Calculated properties

compound & symmetry & system & functional & result \\
\hline
HfZrSe2Te2 & P-3m1 & -0.5% (0001) biaxial strain & HSE06+D3(BJ) & mean atomic volume 25.5 Å³ per atom \\
cubic TiS2 & - & sheared by +6.75% between the [110] and [001] axes & DFT-LDA & wavenumber of the lowest-lying optical phonon at the Brillouin zone centre (negative if imaginary) 72.53 cm⁻¹ \\
RhPd2Sn & P4/mmm & - & GGA-PBEsol & ΔHf -0.40 eV per atom \\
YNi3Au2 & P6/mmm & - & SevenNet-l3i5 (machine-learned potential) & ΔHf -0.31 eV per atom \\
Nb3Cu2 & I4/mmm & on the lattice of V3Cu2 & GGA-PBEsol & phonon-limited basal-plane resistivity at 300 K 13.18 uOhm cm; c-axis ρe-ph at 300 K 17.32 uOhm cm; EPC constant λ 0.540; electron mean free path at 300 K 6.556 nm \\
Y5ScC4 & C2/m & - & HISS & density of states within about 0.4 eV of the Fermi energy 0.212 states/eV per atom; ΔH_mix relative to Y3C2 (P-3m1) and Sc3C2 (P-3m1) 33.84 meV atom⁻¹ \\
B5Bi2As2Sb & R3m & - & DFT-LDA & calculated VBM–CBM gap 0.48 eV \\
IrRh3 & I4/mmm & - & optPBE-vdW & ΔHf -0.02 eV per atom \\